Relaxed structures from a DFT study of the gas-phase ligand exchange RuH(O)F3 + BH3 → RuH2(O)F2 + BH2F

They can include metastable forms and fragments. Learned potentials proposed many of the starting structures.

The products' complex (1 B, 3 F, 4 H, 1 O and 1 Ru atoms, singlet), relaxed in ωB97X-D3(BJ):
10
pbc="F F F"
Ru -0.176 -1.172 -0.167
F 0.428 0.62 1.008
F -0.584 0.653 -1.016
F 0.451 -2.385 1.092
H -1.18 -0.866 0.984
O -0.796 -2.019 -1.379
B 0.11 1.632 -0.03
H -0.719 2.405 0.364
H 1.118 2.016 -0.56
H 1.349 -0.883 -0.296
